Within PBEsol, zirconium replacing yttrium in YSc2InN4 (I-4m2, no. 119) (1 out of 4) (remark: doubtful) is found to have a calculated max. energy gap near E_F of 0.505 eV.

Within PBE, phosphorus replacing oxygen (site 3 of 3) in ordered Ge0.25Sn0.75O2 (Immm, no. 71) (1 out of 16) is found to have an energy of substitution of 5.60 eV.

beta-Sn3N4(0001) surface (P63/m, no. 176) (8.6 Å thick layer) was studied in r2SCAN+rVV10 (remark: doubtful: it includes the strain energy of another functional's geometry), where its surface formation energy equals 1.98 J/m^2.

A (100) film of PdSn (about 9 Å thick) was studied in PBE, where its DOS within ~0.2 eV of E_F equals 0.420 states/eV per atom.

N substituting for O in MgZnO2 (R-3m) (under -1.5% of biaxial strain in the (0001) plane ({111} on the underlying cubic axes), 1 in 26) was studied in PBEsol, where its lattice constant a equals 2.962 Å, its cell parameter along the c axis equals 14.78 Å, its average bond length at the dopant site (6 nearest neighbors) equals 2.098 Å and its lattice volume change on a per-atom basis equals 0.239 %.

Ga3PAs2 (Imm2, no. 44) was studied in PBE, where its average volume per atom equals 22.9 Å³ per atom.

Ba2CuO3(001) surface (Immm, no. 71) (19.4 Å thick layer) was studied in PBE+D3(BJ) (remark: doubtful: it includes the strain energy of another functional's geometry), where its surface formation energy equals 0.64 J/m^2.

TaIrSi2(100) surface (Pmn21, no. 31) (4.1 Å thick layer) was studied in LDA, where its ionization energy equals 5.03 eV.

Within revPBE+D3(BJ), vacancy-ordered double perovskite Cs2SnI6(111) surface (20.9 Å thick layer) is found to have an ionization energy of 5.41 eV. In experiments on Cs2SnI6 (Fm-3m), the ionisation energy is 5.92 eV (approximate value, X-ray photoelectron spectroscopy).

ordered ZnS0.25Se0.5Te0.25 (P3m1, no. 156) was studied in LDA, where its calculated band gap E_g equals 0.44 eV.

Within PBEsol, HfSn3Si2Ge2O16 (Pmm2, no. 25) is found to have a mass density of 6.598 g/cm^3, a mean nearest-neighbour distance of 1.864 Å, a lattice constant a of 6.389 Å, a b of 6.503 Å, a cell parameter along the c axis of 6.009 Å and an average bond length from Sn to its 6 closest atoms of 2.050 Å.

A neutral interstitial copper atom in ordered Hf0.25Zr0.25Ti0.5O2 (I-4, no. 82) (supercell of 24 atoms) was studied in HSE06, where its calculated max. energy gap near E_F equals 1.853 eV and its calculated HOMO-LUMO gap equals 0.326 eV.

Within PBEsol, Cs2AgYCl6 (Fm-3m, no. 225) is found to have a lattice constant a of 10.57 Å. Experiment gives Cs2AgYCl6 (Fm-3m) a = 10.693 Å (elpasolite (cubic K2NaAlF6 type), powder X-ray diffraction).

Within r²SCAN, carbon replacing nitrogen (next to 2 Mo and 4 Nb) in NbMoN2 (Pmm2, no. 25) (C doping level: 25%) is found to have a lattice constant a of 2.838 Å, a b of 2.935 Å, a cell parameter along the c axis of 5.064 Å, an average bond length at the dopant site (6 nearest neighbors) of 2.207 Å and a lattice volume change on a per-atom basis of 0.932 %.

A (001) slab of NiSi (thickness: approx. 11 Å) was studied in LDA, where its DOS within ~0.2 eV of E_F equals 0.378 states/eV per atom.

Within r²SCAN, ZrGeSi(110) surface (F222, no. 22) (6.6 Å thick layer) (remark: doubtful: it includes the strain energy of another functional's geometry) is found to have a surface formation energy of 1.87 J/m^2.